First-principles data

r2SCAN+rVV10 predicts that the etch step *WF5 + *F → WF6(g) (the W is an adatom, and takes F from the terrace) on W(110) with a terrace F density of 0.9 per nm² (in-plane supercell area: 1.13 nm2) (remark: not checked against measurements; a higher saddle may lie on the way; the initial surface has a lower form; the path was followed in a higher electronic state; the saddle may be that of another motion) has an overall barrier (largest rise from any state to a later one, desorption included) of 3.69 eV.

r2SCAN+rVV10 on rescaled rev-vdW-DF2 geometries predicts that inward diffusion of P at the Al-terminated Al3Ti(110) surface (1.4 P atoms/nm², from its most stable site on the surface to that up to 2.15 Å deep) (remark: not checked against measurements; the saddle leads to a state with a displaced host atom) has an overall barrier (without zero-point energy) of 2.02 eV.